When NiTeO4 (P-1) is calculated with HLE17, the highest spin moment of any atom is 1.608 Bohr magnetons.
We ran r²SCAN on a vanadium dopant on a zirconium site (site 2 of 2) in Mg₂Zr₃O₈ (C2/m, no. 12) (1-in-6 replacement) and found that its ΔE_sub is 3.28 eV.
When hexagonal perovskite BaNiO₃ is calculated with HSE06, the E_form is -1.75 eV/atom.
We ran rVV10 on a nanosheet of Hf₂PtS₃Se₃ (Cm, no. 8) (thickness of 2 layers) and found that its cleaving energy is 0.44 J m-2.
When Cs₂LiFeCl₆ (Fm3̄m, no. 225) is calculated with HSE06 (remark: not the ground state), the calculated electronic band gap is 2.99 eV.
When a neutral vacancy on the arsenic sublattice (V_{As}) in BaRu₂AsP (I4mm, no. 107) (relative to the pure elements, supercell of 25 atoms) is calculated with PBEsol, the formation energy is 4.45 eV.
When an indium dopant on an aluminum site (In_{Al}) in Fe₄AlSi₃ (P4/mmm, no. 123) (1-in-4 replacement) is calculated with r²SCAN, the a-axis lattice constant is 3.909 Å, the unit-cell parameter c is 5.559 Å, the average distance from the impurity site to the 8 nearest atoms is 2.478 Å and the per-atom volume change ΔV/V_0 is 2.328 %.
We ran LDA on Cu₂ZrSTe₂ (C2/m, no. 12) and found that its calculated lowest direct bandgap is 0.420 eV.